rhombohedral AgScSe2 in R3m, +1.5% uniaxial strain along [0001] by N12-SX -> calculated band gap 1.60 eV
rhombohedral CrPbF6 in R-3 by DFT (r2SCAN) (remark: doubtful: the cell isn't fully relaxed) -> elastic constant C11 41.24 GPa, elastic constant C12 2.72 GPa, elastic constant C13 13.18 GPa, elastic constant C33 20.24 GPa, elastic constant C44 -2.87 GPa, largest spin moment on one atom 1.730 μB
alpha-carbon monoxide by PET-OMat-S+D3(BJ) (machine-learned potential) -> lowest optical phonon at the zone centre (negative if imaginary) 73.85 cm⁻¹
AlN in F-43m, +3% biaxial strain in the (001) plane, other dimensions held by hybrid DFT (HSE06) -> calculated band gap 4.41 eV; vs expt.: unstrained AlN (zinc blende, F-43m): band gap = 5.34 eV (indirect)
rhombohedral Hf5Si in R32 by HSE12s (remark: without LO-TO splitting) -> highest zone-center phonon 321 cm⁻¹
monoclinic ordered In0.25Al0.75Sb in Cm by AM05 -> volume 31.0 Å³ per atom
stannite CZGS by DFT (PBEsol) -> volume 18.2 Å³ per atom
orthorhombic Ir5Mo in Cmmm by GAM -> bulk modulus 312 GPa
Hg5Cu in P4/mmm by DFT (r2SCAN) (remark: doubtful; without LO-TO splitting) -> highest zone-center phonon 121 cm⁻¹
tetragonal AlRh2Mo in P4/mmm by PET-MAD-S 1.6 (machine-learned potential) -> elastic constant C44 135.6 GPa, Poisson's ratio (Hill average) 0.270, longitudinal speed of sound in a polycrystal 6.022 km/s, transverse speed of sound in a polycrystal 3.383 km/s, elastic Debye temperature 466.0 K
Ta3TiRh4 in I4/mmm by DFT (PBEsol) -> volume 15.2 Å³ per atom
trigonal Cd2MgS3 in P-3m1, -0.5% biaxial strain in the (0001) plane by r2SCAN+D4 -> energy relative to the unstrained cell 0.585 meV/atom, mean in-plane stress, positive in tension -0.777 GPa
CsKIn2Pb2 in P4mm, +2.25% shear strain between [100] and [001] by DFT (PBEsol) -> energy relative to the unstrained cell 0.322 meV/atom, shear stress 0.123 GPa
orthorhombic SnCuAg2 in Imm2 by DFT-LDA -> density of states within about 0.2 eV of the Fermi level 0.254 states/eV per atom, mean Fermi velocity 9.312 10⁵ m/s
rhombohedral GaCuCaSr in R3m by MS-B86bl -> calculated band gap 0.00 eV
rhombohedral ordered Sc0.5Al0.5N in R3m, -2% biaxial strain in the (11-20) plane by DFT (PBEsol) -> volume 12.0 Å³ per atom